{"compound": "BaAl4O7", "space_group": "Pmn21", "system": "K on Ba's site", "method": "r2SCAN with HSE06 band edges", "remark": "further charges may be stable", "no. of unpaired electrons for defect charge 0": 1, "no. of unpaired electrons for defect charge -1": 0.00}
{"compound": "ordered Cu3Ta0.5Nb0.5Se4", "space_group": "F-43m, cubic", "system": "Mg replacing Cu", "method": "r2SCAN with HSE06 band edges", "remark": "further charges may be stable", "no. of unpaired electrons for defect charge +1": 0.00, "no. of unpaired electrons for defect charge 0": 1}
{"compound": "high-temperature clinoenstatite (magnesium metasilicate)", "system": "vacant O site, 8f site at (0.12, 0.25, 0.16), most favorable growth conditions for the defect", "method": "r2SCAN with HSE06 band edges", "remark": "further charges may be stable", "E_f(q = +2, E_F = E_VBM) [eV]": -5.31, "E_f(q = +1, E_F = E_VBM) [eV]": -1.40, "E_f(q = 0, E_F = E_VBM) [eV]": 1.56}
{"compound": "1T-titanium(IV) selenide", "system": "Pd in dilute solid solution", "method": "r2SCAN+rVV10", "remark": "it replaces Ti", "enthalpy of solution at saturation [eV]": 0.43, "volume change ΔV [Å³ per solute atom]": -1.1}
{"compound": "NbCoRuPt(111) surface", "space_group": "Pmmm, orthorhombic", "system": "terminated by NbCoRuPt over NbCoRuPt", "method": "r2SCAN meta-GGA", "Δz of surface Pt (positive away from the slab center) [angstrom]": 0.02, "Δz of surface Nb (positive away from the slab center) [angstrom]": -0.10, "Δz of surface Ru (positive away from the slab center) [angstrom]": -0.07, "Δz of surface Co (positive away from the slab center) [angstrom]": -0.07}
{"compound": "ordered Hf0.5Zr0.5O2", "space_group": "Pc, monoclinic", "system": "Sc replacing Hf paired with Y replacing Hf, ordered mixed crystal", "method": "PBE0", "remark": "the host may rearrange around Sc_Hf–Y_Hf(+2); the host may rearrange around Sc_Hf(+1); the host may rearrange around Y_Hf(+1)", "pairing energy for Sc_Hf (q = +1) + Y_Hf (q = +1) ⇌ (Sc_Hf-Y_Hf) (q = +2) (energy cost of separating the pair) [eV]": 0.63}
{"compound": "Sn3Te2S(001) surface", "space_group": "Immm, orthorhombic", "system": "terminated by Te over Sn", "method": "r2SCAN+rVV10", "specific surface energy [J/m2]": 0.44}
{"compound": "CuHgSCl(011) surface", "space_group": "Pmma, orthorhombic", "system": "terminated by Cl over HgS2, from the bulk band edges", "method": "r2SCAN+rVV10", "ionization potential (IP) [eV]": 5.30}